Simulation summary

Q: What does PBEsol give for tetragonal MoSn2 in #140?
A: The phonon-limited resistivity at 300 K is 22.9 μΩ cm.